DFT results

r2SCAN predicts that CsLiB₂C₁₄ (Pmm2) has a density of 2.52 g/cm³, an energy above competing phases of 14 meV/atom, a cohesive energy of 6.87 eV/atom and a states at Fermi level of 0.01 per eV per atom.